r2SCAN run on ordered PbSe0.5Te0.5, 2D sheet (remark: doubtful) finished: ionisation energy = 4.65 eV
r2SCAN run on zinc iodide (ZnI2), 2D sheet finished: ionisation energy = 6.42 eV